Simulation summary

H/Ge(111) at a coverage of one H on every top-layer Ge atom, etch step (*Ge)GeH2Cl + H2O(g) → *GeH + GeH2Cl(OH)(g) (H2O breaking the last Ge-Ge back bond), simulation box with 1.25 nm² in-plane area | r2SCAN+rVV10 (remark: so low a frequency is only rough) | transition-state imaginary frequency ν‡ (lower limit): 98 cm-1
hydroxylated monoclinic HfO2(-111), with 2.3 terminal OH and 2.3 bridging OH per nm², reaction O-TiCl3* + H2O → O-TiCl2(OH)* + HCl (co-reactant's ligand exchange; following O-H* + TiCl4 → O-TiCl3* + HCl; the grafted Ti is bonded to two O of the surface), simulation box cross-sectional area: 1.31 nm2 | r2SCAN+rVV10 (remark: the saddle covers only part of the step; so low a frequency is only rough) | transition-state ν_imag (lower bound): 95 cm-1
hydroxylated α-cristobalite SiO2(101) (4.9 OH/nm², single silanols), etch step (*CH2)(*O)2SiF + H(g) → (*CH2)(*O)SiHF + *O• (H• breaking the Si-O back bond, from the Si side; CH2 in place of one of the site's O neighbours), simulation box with 1.63 nm² in-plane area | r2SCAN+rVV10 (remark: the saddle may be that of another motion; so low a frequency is only rough) | transition-state imaginary frequency ν‡ (lower limit): 195 cm-1
F/Si(110) at a coverage of one F on every top-layer Si atom, etch step (*Si)(*SiF)2SiF + F2(g) → (*Si)(*SiF)SiF2 + *SiF2 (F2 breaking the Si-Si chain bond), simulation box with 1.25 nm² in-plane area | r2SCAN+rVV10 (remark: so low a frequency is only rough) | transition-state imaginary frequency ν‡ (lower limit): 145 cm-1
β-phase Si3N4 (0001) surface functionalized with NH2 at 6.0 groups/nm² and NH at 6.0 groups/nm², etch step (*N)2(*NH)Si(SH) + HCl(g) → (*N)2(*NH)SiCl + H2S(g) (HCl replacing SH), simulation box with 1.50 nm² in-plane area | r2SCAN+rVV10 (remark: the saddle may be that of another motion; so low a frequency is only rough) | transition-state imaginary frequency ν‡ (lower limit): 49 cm-1